Crystal & Space group & Case & Theory & Remark & Energy of substitution [eV] \\
\hline
GeSi5 & Amm2 & C substituting for Ge, 1 in 12 & r²SCAN+rVV10+SOC & doubtful: it includes the strain energy of another functional's geometry & 1.41 \\